Calculations on N$_2$H$_4$(ads) → NH$_2$NH(ads) + H(ads) on acetylacetonate-covered Rh(111) (1.3 ligands/nm²) (1.57 nm² cell, acac: acetylacetonate) with r2SCAN+rVV10//rev-vdW-DF2 (remark: the same calculation in rev-vdW-DF2 missed its lab check on clean surfaces' barriers; the slab's lower magnetic state isn't used) yield a forward activation barrier from the adsorbed reactant of 1.02 eV and a reverse activation energy relative to the separately adsorbed products of 1.31 eV.
With optB88-vdW//rev-vdW-DF2, we obtain for the reaction Ru(C2H5)Cp(CO)* → RuCp(CO)* + C2H5* on Ru(10-11) (remark: the same calculation in rev-vdW-DF2 missed its lab check; a bond is so stretched that an adsorbate may be little more than its pieces; the barrier may be far too high, as the path may not begin at the reactant's lowest pose; the path may not begin at the reactant's pose) a forward activation barrier from the adsorbed reactant of 1.04 eV.
Calculations on the reaction SiH3N(CH3)2* → N(CH3)2* + SiH3* on Si-terminated hexagonal MoSi2(10-11) with r2SCAN+rVV10//rev-vdW-DF2 (remark: the same calculation in rev-vdW-DF2 missed its lab check) yield a forward activation barrier from the adsorbed reactant of 0.39 eV and a TS energy vs. gas-phase reactant of -0.35 eV.
Calculations on the O-transfer step from adsorbed CH$_3$C(O)CHCCH to the Mo(321) surface, CH$_3$C(O)CHCCH* → CH$_3$CCHCCH* + O* with r2SCAN+rVV10//rev-vdW-DF2 (remark: the same calculation in rev-vdW-DF2 missed its lab check) yield a forward activation barrier from the adsorbed reactant of 0.30 eV.
With rev-vdW-DF2, we obtain for the reaction PF* → F* + P* on Mo/N-terminated β-Mo2N(001) (remark: this method missed its lab check; the saddle is mainly another motion than the bond's breaking) a forward activation barrier from the adsorbed reactant of 0.41 eV.
With r2SCAN+rVV10//rev-vdW-DF2, we obtain for the reaction Ni(Me-amd)* → Ni* + Me-amd* on Ni-terminated δ-Ni2Si(100) (axes b < a < c) (Me-amd: N,N'-dimethylacetamidinate) (remark: the same calculation in rev-vdW-DF2 missed its lab check) a forward activation barrier from the adsorbed reactant of 0.48 eV.
With RPBE//rev-vdW-DF2, we obtain for the surface reaction HCHO* → HCO* + H* on the (111) face of iridium at an initial methylcyclopentadienyl (MeCp) coverage of 1.9 nm⁻² (1.61 nm² cell) (remark: the saddle is mainly another motion than the bond's breaking) a forward activation barrier from the adsorbed reactant of 0.16 eV and a reverse activation energy relative to the separately adsorbed products of 0.72 eV.
Calculations on the surface reaction SiClCH₂CHCH₂_ads → SiCH₂CHCH₂_ads + Cl_ads on NiSi(111), Ni/Si termination with RPBE//rev-vdW-DF2 (remark: the surface itself rearranges) yield a forward activation barrier from the adsorbed reactant of 0.37 eV.
Calculations on the reaction Ru(C6H6)(chd)* → Ru(chd)* + C6H6* on Al-terminated RuAl(100) (chd: 1,3-cyclohexadiene) with RPBE//rev-vdW-DF2 (remark: only an estimate, as no saddle converged; the reactant is unbound in this method, so this means little) yield a forward activation barrier from the adsorbed reactant of 1.64 eV.
With rev-vdW-DF2, we obtain for formation of cyclo[C(CHCH$_2$)CHCHCHCH]* and H* from cyclo[C(CHCH$_3$)CHCHCHCH]* on the IrAl(110) facet with Al/Ir termination (remark: this method missed its lab check) a forward activation barrier from the adsorbed reactant of 0.58 eV and a TS energy vs. gas-phase reactant of -1.84 eV.
With r2SCAN+rVV10//rev-vdW-DF2, we obtain for the reaction CHNH2* → NH2* + CH* on Si/Ti-terminated C54-TiSi2(131) (axes a < b < c) (remark: the same calculation in rev-vdW-DF2 missed its lab check) a forward activation barrier from the adsorbed reactant of 0.83 eV.
Calculations on decomposition of adsorbed Ti(HCl)(NH$_2$) to adsorbed Ti(NH$_2$) and adsorbed HCl on N/Ti-terminated TiN(100) with RPBE//rev-vdW-DF2 (remark: freeing the products takes more than this barrier; a reactant or product has no intact minimum) yield a forward activation barrier from the adsorbed reactant of 0.34 eV.